First-principles data

crystal, symmetry, method, formation energy referenced to the P3̄m1 phases of HfS₂ and SnS₂ [meV atom⁻¹]
Sn₃HfS₈, #164, r²SCAN+D3(BJ)-ATM, 47.92